First-principles data

Crystal  Space group  Functional  Mass of bromine liberated in step 1 relative to initial sample mass [%]
TaTe2Br6  P-1  r2SCAN+rVV10  8.7